First-principles data

We ran r2SCAN shifted to the HSE06 gap on Bi2SrB4O10 (P-1) and found that its direct absorption onset at α = 1 μm⁻¹ is 4.98 eV, its calculated optical absorption onset relative to Eg is 0.00 eV, its direct absorption onset at α = 10 μm⁻¹ is 5.07 eV, its coefficient of direct absorption for 589 nm light is 0.00 per μm and its ideal PCE at 0.5 μm absorber thickness (direct transitions only) is 0.0 %.
When the barium calcium sulfide BaCaS2 (P4/nmm) is calculated with r2SCAN+rVV10, the conduction-band effective mass parallel to the ab plane is 0.33 m0 and the effective mass of electrons along the crystallographic c axis is 4.6 m0.